First-principles data

| compound | symmetry | system | functional | remark | result | expt. |
|---|---|---|---|---|---|---|
| Y7Ga3N2 | P2/m | Cd substituting for Ga (16-fold site), 1 in 6 | SG4 | - | DOS within ~0.4 eV of E_F 0.532 states/eV per atom | - |
| Y3CoTe | No. 11 | (110) surface, 6.9 Å thick film | vdW-DF2 | - | work function φ 3.57 eV | - |
| Ta4WMo | No. 123 | (110) surface, 4.5 Å thick film | HSE06 | doubtful: it includes the strain energy of another functional's geometry | surface energy σ 2.91 J/m² | - |
| Cu2In2Sb | No. 12 | (100) surface, 4.3 Å thick film | HSE06 | - | work function φ 4.58 eV | - |
| Mg3Cd2Zn3O8 | No. 156 | neutral vacancy on the Zn sublattice (site 2 of 3), simulation box of 48 atoms | DD-r²SCANH | - | theoretical width of the largest electronic gap close to E_F 0.899 eV; theoretical energy of the lowest unoccupied state relative to the highest occupied state 0.283 eV; largest local spin magnetic moment μ_spin 0.575 Bohr magnetons | - |
| AuAg3In | R3m | Pb substituting for In, 1 in 7 | PBEsol | - | energy of substitution 0.54 eV | - |
| Pt4Sn3GeSe4 | P1 | - | PBEsol | - | formation energy per atom -0.59 eV per atom | - |
| Ca2Ru2O7 | No. 74 | neutral vacancy on the Ru sublattice (site 1 of 2), simulation box of 44 atoms | LDA | - | DOS within ~0.4 eV of E_F 0.626 states/eV per atom; spin polarization P close to the Fermi level 10.30 %; total magnetization of the cell 4.536 Bohr magnetons; largest local spin magnetic moment μ_spin 1.300 Bohr magnetons | - |
| beta-zirconium monosilicide | - | (100) surface, 5.6 Å thick film | HISS | - | theoretical VBM–CBM gap 0.00 eV | bulk ZrSi (phase not stated): band gap = 0 eV (metallic, no gap) |
| Zr3Fe2Rh | - | (110) slab, roughly 9 Å in thickness, corresponding to a {110} face of the cubic parent | r²SCAN | - | DOS within ~0.2 eV of E_F 0.755 states/eV per atom; spin polarization P close to the Fermi level -29.83 %; largest local spin magnetic moment μ_spin 2.432 Bohr magnetons | - |
| Lu4B3C4 | No. 10 | - | r²SCAN | - | DOS within ~0.4 eV of E_F 0.195 states/eV per atom | - |
| In5NP3As | No. 8 | (010) surface, 4.0 Å thick film | MS1 | - | electron affinity 3.57 eV | - |
| NaAg2TlSe2 | No. 164 | (11-20) surface, 8.9 Å thick film | HSE06 | - | surface energy σ 0.28 J/m² | - |
| Sc3Zr3MnAs2 | P31m | neutral Zr interstitial, 27-atom cell, from the pure elements | HSE06 | doubtful: it includes the strain energy of another functional's geometry | formation enthalpy 3.14 eV | - |
| YPd2Al | No. 194 | neutral Al on the Y site, 32-atom supercell, referenced to the pure elements | HSE06 | doubtful: it includes the strain energy of another functional's geometry | formation enthalpy 1.42 eV | - |
| Co2MgAl | I4/mmm | - | SevenNet-l3i5 (machine-learned potential) | - | cell volume per atom 12.3 Å^3/atom | - |
| La5Y3S8 | No. 166 | neutral vacancy on the Y sublattice, 32-atom supercell, referenced to the pure elements | PET-MAD-S 1.6 (machine-learned potential) | - | formation enthalpy 2.04 eV | - |
| TaWV2Se8 | No. 44 | - | r²SCAN+D3(BJ)-ATM | - | DOS within ~0.4 eV of E_F 0.333 states/eV per atom; spin polarization P close to the Fermi level 0.31 %; largest local spin magnetic moment μ_spin 1.122 Bohr magnetons | - |
| MgIr2Sn2 | P-3m1 | (11-20) surface, 8.9 Å film | r²SCAN | - | surface energy σ 1.15 J/m² | - |
| HfAu5 | No. 65 | (010) surface, 12.0 Å thick film | r²SCAN+D3(BJ) | - | work function φ 4.99 eV | - |
| Ag5Se | No. 189 | neutral vacancy on the Ag sublattice (next to 10 Ag and 2 Se), simulation box of 36 atoms | r²SCAN | - | DOS within ~0.4 eV of E_F 0.212 states/eV per atom | - |
| CmO2 | Fm-3m | In substituting for Cm, 1 in 8 | PBEsol | - | energy of substitution 5.73 eV | - |
| MgCd2Hg2S5 | No. 44 | - | PBEsol | - | theoretical width of the largest electronic gap close to E_F 0.563 eV; theoretical energy of the lowest unoccupied state relative to the highest occupied state 0.563 eV | - |
| Nb2MoSe2Te4 | No. 156 | Se-site S (site 1 of 2), 1 of 8 replaced | SevenNet-0 (machine-learned potential) | doubtful: it includes the strain energy of another functional's geometry | energy of substitution -0.07 eV | - |